Calculated properties

Task: estimate the r2SCAN result for CsCuCdF6 (space group Imma).
Answer: separation of the two highest valence bands in the VBM spin channel 0.41 eV

Task: estimate the r2SCAN result for LiRuF5 (space group C2/c).
Answer: separation of the two highest valence bands in the VBM spin channel 0.67 eV

Q: What does r2SCAN+U give for Mg2CrNb2O8 (space group C2/c, no. 15)?
A: The separation of the two highest valence bands in the VBM spin channel is 1.24 eV.

Task: estimate the r2SCAN result for BiRuF6 (space group R-3).
Answer: separation of the two highest valence bands in the VBM spin channel 0.00 eV